crystal & space group & method & heat of formation [eV atom⁻¹] \\
\hline
BaCd(SO4)2 & C2/m & r2SCAN & -1.97 \\
C2H6MgO6 & Pbca & r²SCAN+rVV10 & -1.32 \\
Rb4KPu3O12 & Im-3m & r2SCAN & -2.48 \\
ordered TaW1.5Mo0.5 & Cmmm & r2SCAN & -0.10 \\
Ta2NiGe & P-1 & r2SCAN & -0.34 \\
Sr4GaMoO8 & Cmmm & r²SCAN+U & -2.79 \\
SrYCuSeS2 & Cmcm & r2SCAN & -1.89 \\
YFe2Al & Pmma & r2SCAN & -0.24 \\
YFe2Ga2B & P4/mmm & r2SCAN & -0.39 \\
SrCu10In & Pmmm & r2SCAN & 0.00 \\
NbW2Mo & F-43m & r2SCAN & -0.08 \\
C17H17NO3 & P2_1/m & r²SCAN+rVV10 & -0.12 \\